r2SCAN+rVV10 gives monoclinic niobium pentoxide (111) covered by monoclinic indium niobate (010) a separation work of 0.922 J/m^2, a shortest nearest-neighbor distance across the interface of 2.11 Å and an interface dipole of -0.181 eV.

r2SCAN+rVV10 gives F-43m ZnSe(110) on I4/mmm Ba2ZnN2(101), fit 3 a separation work of 0.345 J/m^2, a shortest nearest-neighbor distance across the interface of 3.49 Å and an interface dipole of 2.06 eV.

r2SCAN+rVV10 gives orthorhombic InGaN2(110) [wurtzite (10-10)] covered by tetragonal Ti5Se4(110) a shortest nearest-neighbor distance across the interface of 1.91 Å and an interface dipole of -0.536 eV.

r2SCAN+rVV10 gives trigonal silicon ditelluride (0001) covered by hexagonal carbon(0001) a separation work of 0.312 J/m^2, a shortest nearest-neighbor distance across the interface of 3.62 Å and a work function of the film minus that of the substrate of -0.645 eV.

r2SCAN+rVV10 with HSE06 band edges predicts that Pm-3m SrTiO3(110) on P-3m1 Cs2PtC2(10-10) has a valence band offset (film relative to the substrate) of -3.23 eV and a conduction band offset (film relative to the substrate) of -1.41 eV.

r2SCAN+rVV10 with HSE06 band edges predicts that a film of hexagonal carbon(0001) on rhombohedral strontium orthovanadate (0001) (remark: this method failed a lab check: a barrier's change between two metals on one substrate) has a Schottky barrier height for electrons of 3.94 eV and a Schottky barrier height for holes of 1.30 eV.

r2SCAN+rVV10 predicts that tetragonal AlGaAs2(100) [zincblende (110)] covered by orthorhombic ZrGeTe4(010), lattice match 3 has a separation work of 0.169 J/m^2, a shortest nearest-neighbor distance across the interface of 2.86 Å and an interface dipole of -0.278 eV.

r2SCAN+rVV10 with HSE06 band edges gives Im-3m Mo(100) on P43212 ZnP2(001) (remark: this method failed a lab check: a barrier's change between two metals on one substrate) a Schottky barrier height for electrons of 1.08 eV and a Schottky barrier height for holes of 1.04 eV.

r2SCAN+rVV10 gives tetragonal magnesium fluoride (110) covered by tetragonal tin(100) a shortest nearest-neighbor distance across the interface of 2.58 Å and an interface dipole of 0.0311 eV.

HSE06 with r2SCAN's spin-orbit shift predicts that monolayer bismuth oxychloride stacked on monolayer PtSTe has a computed band gap of the bottom layer of 1.23 eV and a computed band gap of the top layer of 3.51 eV.

r2SCAN+rVV10 gives Fm-3m Rh(111) on P21/m TiS3(001) (remark: this method failed a lab check: work of separation) a separation work of 1.64 J/m^2.

r²SCAN gives lanthanum monogermanide/SiGe(110) an interface energy E_int of 0.565 J/m^2.